Simulation summary

bare GaN(10-10), ordered monolayer of the sulfonic acid C10H5F17O3S (R-SO3H → RSO3* + H*, R = 1H,1H,2H,2H-perfluorodecyl, H* on a surface anion), 3.04 molecules per nm², 1 per cell by optB88-vdW on rev-vdW-DF2 geometries (remark: this kind of calculation missed its lab check; such changes were mostly too negative) → work function change upon coating (vacuum level shift, no band bending) 0.37 eV
Al(CH3)2Cl···CH3SH precursor complex on the gas-phase protolysis pathway to Al(CH3S)(CH3)Cl + CH4, multiplicity = 1 by ωB97X-D3(BJ) → Al-C bond length (bond that breaks during the reaction) 1.95 angstrom, Al–C Mayer BO (bond cleaved in the reaction) 1.08, H-S bond length (bond that breaks during the reaction) 1.34 angstrom, H–S Mayer BO (bond cleaved in the reaction) 0.95, Al–S distance (bond formed in the reaction) 2.48 angstrom, Mayer bond order for the aluminum–sulfur bond established in the course of the reaction 0.47
rocksalt MgO, titanium-nitrogen pair (Ti_Mg–N_O), charge -1, spin 1, about C2 symmetry, nucleus: Ti with 1 N at 2.08 Å and 5 O at 2.19 to 2.20 Å, part of the defect and with the most spin by hybrid DFT (HSE06) (remark: transition-metal guests' couplings missed their lab check; the orbital term is left out, and may be large) → ⁴⁷Ti anisotropic hyperfine coupling b (A∥ = a + 2b) -6.06 MHz
a-HfO2 functionalized with OH at 6.7 groups/nm², surface Hf atom (bonded to 6 O, and to N of the adsorbate; 3.2 Å below the adsorbate-free surface's top heavy atom) beside intact adsorbed MeNH2, θ = 0.84 nm⁻² by r2SCAN ΔSCF on r2SCAN+rVV10 geometries (remark: its lab check passed, but had no case like this; one small patch, and a learned potential made the glass; less sure for a transition metal in a compound) → binding energy offset of the hafnium 4f7/2 photoemission peak from the substrate's own peak 0.21 eV, Hf 4f7/2 initial-state shift vs. the substrate line 0.12 eV, ΔBE_final(Hf 4f7/2) vs. substrate peak 0.09 eV
α-quartz SiO2(10-10) with 7.6 vicinal silanols per nm², surface O atom (bonded to H and Si, and to In of the adsorbate; donating an H bond to O; level with the adsorbate-free surface's top heavy atom) beside intact adsorbed InMe3, coverage 0.76 per nm² by r2SCAN+rVV10 → oxygen–hydrogen bond length 0.99 angstrom, oxygen–silicon bond length 1.62 angstrom, O–In bond length to the adsorbate 2.38 angstrom, H···O distance as donor D in D–H···O 1.62 angstrom
the reaction CHC* + O* → C2* + OH* on Ir(100) by harmonic transition-state theory on rev-vdW-DF2 (remark: this method missed its lab check on barriers) → 200 °C forward rate constant per site at unit coverages, log10(k/s⁻¹) 1.5, 300 °C forward rate constant per site at unit coverages, log10(k/s⁻¹) 3.5, 400 °C forward rate constant per site at unit coverages, log10(k/s⁻¹) 4.9, log10 kb (s⁻¹ per site, unit coverages) at 300 °C 9.8
interstitial niobium within the layer of free-standing single-layer 2H-WS2 by rev-vdW-DF2 (remark: the same atoms are lower as another defect; not checked against measurements) → binding energy of the free neutral atom to the sheet (positive if bound) 2.31 eV
bare Si0.5Ge0.5(100) slab with surface dimers buckled in a p(2 × 2) pattern, Cl atom (bonded to Si; Cl-Si 2.11 Å; one of 4 alike) of intact adsorbed Si2Cl6, θ = 0.82 nm⁻² by PBEsol ΔSCF on r2SCAN+rVV10 geometries (remark: its lab check passed, but had no case like this; one random arrangement of the alloy; at best metastable, as a reacted form is lower) → EB(Cl 2p3/2) (adsorbate-free surface E_vac = 0, calibrated to one experimental line) 203.94 eV
Zr at the Ir(111)/β-Si3N4(0001) coincidence interface, one solute per 1.60 nm² of interface, lattice-matched at 25:3 surface cells with a 30° twist, mismatch strain of 3.2% and 3.2% taken up by Si3N4 by DFT (r2SCAN) (remark: not checked against measurements; an idealized interface, with no sites tried inside the Si3N4) → min E_seg vs. substitutional solute in bulk Ir (E_seg < 0: segregation favored) -2.01 eV
reaction Hf(CH3)(Cp)* → Hf(Cp)* + CH3* on Hf/N-terminated HfN(100) by RPBE//rev-vdW-DF2 (remark: this method puts whole depositions too far uphill) → reaction energy E_rxn, non-interacting separate adsorbates 0.21 eV
amorphous In-Ga-Zn oxide (In:Ga:Zn = 1:1:2), O atom (neighbours Ga at 1.82 Å (which has 4 O), Ga at 1.86 Å (4 O), Zn at 2.03 Å (4 O)), defect-free, quenched sample 5, 1 eV broadening, energy scale calibrated to ZnO's measured peak by LAK with a full core hole on r2SCAN geometries (remark: such values missed their lab check; a learned potential made the glass) → oxygen K-edge XAS onset (0.25 Mb cross-section threshold) 532.75 eV, normalized first moment of the O K-edge XAS spectrum over 528–548 eV 538.49 eV, photon energy of the 1st of 2 absorption maxima at the oxygen K edge 535.6 eV, photon energy of O K-edge absorption peak 2 of 2 546.4 eV
β-Si3N4(10-10) surface with 4.5 NH2 groups and 4.5 NH groups per nm², etch step (*N)3Si(OH) + H2O(g) → (*N)2Si(OH)2 + *NH (H2O breaking the Si-N back bond, with a neighbouring group of the surface as the proton's relay), simulation box with 1.32 nm² in-plane area by transition-state theory on r2SCAN+rVV10 (remark: this method missed its lab check on barriers) → log₁₀ of the barrier-crossing rate (s⁻¹ per free site) from the gas phase at 25 °C and 1 Torr -34.2, log₁₀ of the barrier-crossing rate (s⁻¹ per free site) from the gas phase at 250 °C and 1 Torr -18.9, log₁₀ of the barrier-crossing rate (s⁻¹ per free site) from the gas phase at 600 °C and 1 Torr -10.6, base-10 logarithm of the first-order rate constant in s⁻¹ for reaction of the adsorbed reactant at 25 °C -33.4, base-10 logarithm of the first-order rate constant in s⁻¹ for reaction of the adsorbed reactant at 250 °C -14.0, base-10 logarithm of the first-order rate constant in s⁻¹ for reaction of the adsorbed reactant at 600 °C -3.8
diamond-cubic Ge (Fd-3m, no. 227), nitrogen-gallium pair (N_Ge–Ga_Ge), ground-state structure at each charge state q by DD-r2SCAN → minimum principal component of the elastic dipole tensor for q = 0 (positive = expansive) -11.9 eV, middle principal value of the elastic dipole tensor Pij at q = 0 (positive = expands the crystal) -11.9 eV, highest principal component of the elastic dipole tensor, P_max (charge state 0, positive for expansion of the host) -11.6 eV
bare Cu(111), surface Cu atom (bonded to 9 Cu, and to Al of the adsorbate; level with the adsorbate-free surface's top heavy atom; one of 3 alike) beside the adsorbed product of the step AlMe2* → AlMe* + Me* (earlier: AlMe3 monomer dissociates at its bond to Me), coverage 1.14 per nm² by PBEsol ΔSCF on r2SCAN+rVV10 geometries (remark: its lab check passed, but had no case like this; the product may have lower forms) → binding energy of the Cu 2p3/2 photoemission line (zero at the Fermi level, calibrated using one measured line) 932.95 eV, binding energy offset of the copper 2p3/2 photoemission peak from the substrate's own peak 0.13 eV
gaseous NiF(dmap), name: (1-dimethylamino-2-propoxo)fluoronickel by G0W0@ωB97X-D3(BJ)//ωB97X-D3(BJ) (remark: not checked against measurements) → ionization energy of occupied level 43, counted from the highest, degenerate levels grouped 29.3 eV, ionization energy of occupied level 44, counted from the highest, degenerate levels grouped 30.0 eV, ionization energy of occupied level 45, counted from the highest, degenerate levels grouped 30.2 eV, ionization energy of occupied level 46, counted from the highest, degenerate levels grouped 33.5 eV
Pb2ZrTiO6 (R3m), interstitial Cr by hybrid DFT (HSE06) → d_min(Cr–O), q = +5 1.71 angstrom, d_min(Cr–O), q = +1 1.99 angstrom, d_min(Cr–O), q = 0 1.98 angstrom